Calculated properties

r2SCAN+rVV10 gives a molybdenum dopant on an antimony site (Mo_Sb) in BiSbTe3 (P2/m) (an ordered alloy) a Bader charge on Mo for defect charge state q = 0 of 0.92 e.